First-principles data

According to DFT (PBE), MgCdS2 in P3m1 (+1% axial strain in the [1-100] direction) has a strain-induced change in total energy of 0.351 meV atom⁻¹ and a uniaxial stress σ (positive in tension) of 0.519 GPa.
According to GFN1-xTB (tight binding), AlGa3P4 in P-43m (ε_biax = -1.5% in the (001) plane) has a strain-induced change in total energy of 3.402 meV atom⁻¹ and an average of the two in-plane principal stresses (tension taken as positive) of -1.678 GPa.
According to rigid-ion Morse (force field), zircon (ZrSiO4) (ε_biax = +1.5% in the (001) plane) has a strain-induced change in total energy of 8.162 meV atom⁻¹ and an average of the two in-plane principal stresses (tension taken as positive) of 7.745 GPa.
At the DFT (PBEsol) level, NaNO2 in Imm2 (+1.6% axial strain in the [001] direction) shows a strain-induced change in total energy of 0.371 meV atom⁻¹ and a uniaxial stress σ (positive in tension) of 0.882 GPa.